PBEsol run on M'-YTaO₄ [P2/c, No. 13] (remark: without LO-TO splitting) finished: highest zone-center phonon = 801 cm⁻¹; vs experimental value: highest zone-centre phonon = 818 cm⁻¹ (M' (modified monoclinic), powder, Raman-active modes only, Raman spectroscopy)
MACE-MPA-0 (machine-learned potential) run on Sn₆SiO₈ [F-43m, No. 216], at a pressure of 2.5 GPa (remark: without LO-TO splitting) finished: highest zone-center phonon = 792 cm⁻¹
PET-OMAD-S (machine-learned potential) run on Mg2HfZr3In6 [I4mm], at 1.5 GPa (remark: without LO-TO splitting) finished: highest zone-center phonon = 257 cm⁻¹
HSE06 run on TaZnBi [I4/mmm] (remark: without LO-TO splitting) finished: highest zone-center phonon = 180 cm⁻¹
HSE06 run on SrMgYWO6 [Cm] (remark: without LO-TO splitting) finished: highest zone-center phonon = 800 cm⁻¹
PBEsol run on TaAu₅ [C2/m, No. 12], at a pressure of 3 GPa (remark: without LO-TO splitting) finished: highest zone-center phonon = 167 cm⁻¹
MACE-MPA-0 (machine-learned potential) run on MgMn₃SeSTe₂ [Pm, No. 6] (remark: not the ground state; without LO-TO splitting) finished: highest zone-center phonon = 292 cm⁻¹
MACE-MPA-0 (machine-learned potential) run on Zr₂MoAg [P4/mmm, No. 123] (remark: without LO-TO splitting) finished: highest zone-center phonon = 175 cm⁻¹
MEAM (force field) run on D022 VNi₃, +0.75% equibiaxial strain in (001) (remark: without LO-TO splitting) finished: highest zone-center phonon = 420 cm⁻¹
PBEsol run on Ba₂AlNbO₆ [P4/mmm, No. 123] (remark: without LO-TO splitting) finished: highest zone-center phonon = 684 cm⁻¹
PET-MAD-S 1.6 (machine-learned potential) run on GaAl₆As₅Bi₂ [R3m, No. 160] (remark: without LO-TO splitting) finished: highest zone-center phonon = 376 cm⁻¹
HSEsol run on In₂Se [P-3m1, No. 164] (remark: without LO-TO splitting) finished: highest zone-center phonon = 129 cm⁻¹
LDA run on Sn₇Sb [I-42m, No. 121] (remark: without LO-TO splitting) finished: highest zone-center phonon = 136 cm⁻¹
HISS run on V₂MoCr [Fm-3m, No. 225], uniaxial strain ε = +1.5% along [110] (remark: without LO-TO splitting) finished: highest zone-center phonon = 349 cm⁻¹
PET-OMat-S (machine-learned potential) run on MgZr₂Rh₃ [P4/mmm, No. 123] (remark: without LO-TO splitting) finished: highest zone-center phonon = 312 cm⁻¹
r²SCAN run on CdAg2ZrS4 [I-4] (remark: without LO-TO splitting) finished: highest zone-center phonon = 364 cm⁻¹